When the (0001) surface of Sc2Te3 in R-3c (6.6 Å film) is calculated with GW (G0W0@r²SCAN), the calculated band gap is 2.17 eV.
When a (001) slab of SnNbHf in I4/mmm (film 15.2 angstroms in thickness) is calculated with LDA, the density of states within about 0.2 eV of the Fermi level is 0.516 states/eV per atom.
When Mn7VB8 in Cc (far pair) is calculated with r²SCAN+rVV10 (remark: doubtful: it includes the strain energy of another functional's geometry), the interaction energy of the pair (negative for attraction) is -0.041 eV.
When a two-dimensional crystal of Sc2Sb2Se3Te3 in Cm (1 layer thick) is calculated with rev-vdW-DF2 (remark: doubtful), the ionization potential is 5.08 eV.
We ran HSEsol on a neutral Ge-on-Pt antisite defect (Ge_Pt) (5-fold site) in InPt3La2Ge4 in P-4m2 (supercell of 30 atoms) and found that its density of states within about 0.4 eV of the Fermi level is 0.229 states/eV per atom.
When a (0001) slab of Ru3V in P6_3/mmc (film 4.2 angstroms in thickness) is calculated with HSE06, the calculated band gap is 0.00 eV.
We ran GGA-PBEsol on ordered W0.375Mo0.625 in Im-3m and found that its density of states within about 0.4 eV of the Fermi level is 0.598 states/eV per atom.
When a (101) slab of Al5Cu4Ni in P4/mmm (film 5.8 angstroms in thickness) is calculated with GGA-PBEsol, the work function is 4.33 eV.